DFT results

At the harmonic transition-state theory on rev-vdW-DF2 level, RhF6(ads) → RhF5(ads) + F(ads) on Rh(111) at a CH3 precoverage of 6.0 nm⁻² (1.01 nm² cell) (remark: this method missed its lab check on clean surfaces' barriers; the search may have missed a lower arrangement of the layer; any barrier to entering the layer is left out; may be too fast, as any rise to the separated fragments isn't counted) shows a log₁₀ of the reaction probability per gas-surface collision at 300 °C, without blocking by the layer of 0.0.
At the harmonic transition-state theory on RPBE//rev-vdW-DF2 level, the reaction SiH3OC(CH3)(CHC(CH3)(O))* → acac* + SiH3* on Ir(100) (acac: acetylacetonate) (remark: the path may rise further; it probably has a faster way to split; only an estimate, as no saddle converged; a reactant or product has no intact minimum; further bonds break past the saddle) shows a log10 γ at 300 °C, γ = reaction probability per gas-surface collision of -8.9.
According to harmonic transition-state theory on rev-vdW-DF2, HCOOH(ads) → CHOH(ads) + O(ads) on Mo(110) at a (CH3)3CN precoverage of 1.7 nm⁻² (1.75 nm² cell) (remark: this method missed its lab check on clean surfaces' barriers; any barrier to entering the layer is left out) has a log₁₀ of the reaction probability per gas-surface collision at 300 °C, without blocking by the layer of 0.0.
At the harmonic transition-state theory on optB88-vdW//rev-vdW-DF2 level, the reaction SiH3N(CH3)2* → N(CH3)2* + SiH3* on Si-terminated tetragonal MoSi2(112) precovered with 6.5 Br per nm² (1.24 nm² cell) (remark: the same calculation in rev-vdW-DF2 missed its lab check on clean surfaces' barriers; the layer has a lower arrangement that the search missed; the barrier may be too high, as the path starts above the reactants' lowest state; the surface itself rearranges; may be too fast, as any rise to the separated fragments isn't counted) shows a log₁₀ of the reaction probability per gas-surface collision at 300 °C, without blocking by the layer of -17.7.
At the harmonic transition-state theory on RPBE//rev-vdW-DF2 level, the reaction CH3CH2OH* → CH3CH2O* + H* on Ru(0001) precovered with 2.5 acac per nm² (1.59 nm² cell, acac: acetylacetonate) (remark: the barrier may be too high, as the path starts above the reactants' lowest state; any barrier to entering the layer is left out) shows a log₁₀ of the reaction probability per gas-surface collision at 300 °C, without blocking by the layer of -11.8.
At the harmonic transition-state theory on optB88-vdW//rev-vdW-DF2 level, the reaction Ti(CH3)Cl3* → TiCl3* + CH3* on Al-terminated γ-TiAl(110) precovered with 3.7 CH3CH(CH2)CH3 per nm² (1.37 nm² cell) (remark: the same calculation in rev-vdW-DF2 missed its lab check on clean surfaces' barriers; the saddle has no imaginary mode on a rigid slab; the layer rearranges into a higher form than its reference, and a lower one may exist; may include a further rebuilding of the surface; any barrier to entering the layer is left out; may be too fast, as any rise to the separated fragments isn't counted) shows a log₁₀ of the reaction probability per gas-surface collision at 300 °C, without blocking by the layer of -7.7.
According to harmonic transition-state theory on r2SCAN+rVV10//rev-vdW-DF2, scission of SiH3N(CH3)2* into N(CH3)2* and SiH3* on Si-terminated TiSi2 (111) in the C54 structure, precovered with 4.4 CH3CH(CH3)O per nm² (1.36 nm² cell) (remark: the same calculation in rev-vdW-DF2 missed its lab check on clean surfaces' barriers; the layer has a lower arrangement that the search missed; the surface itself rearranges; counts from the reactant's rearranged layer; the top may be too high, as its layer is in a higher form than the reactant's; the search may have missed a lower arrangement of the layer; may be too fast, as any rise to the separated fragments isn't counted) has a log₁₀ of the reaction probability per gas-surface collision at 300 °C, without blocking by the layer of -30.1.
At the harmonic transition-state theory on rev-vdW-DF2 level, the elementary step WBr5* → WBr4* + Br* on the Si termination of tetragonal WSi2(112) at 5.6 nm⁻² I precoverage (1.24 nm² cell) (remark: this method missed its lab check on clean surfaces' barriers; the layer has a lower arrangement that the search missed; the surface itself rearranges; the layer rearranges into a higher form than its reference, and a lower one may exist; may include a further rebuilding of the surface; any barrier to entering the layer is left out; may be too fast, as any rise to the separated fragments isn't counted) shows a log₁₀ of the reaction probability per gas-surface collision at 300 °C, without blocking by the layer of -4.7.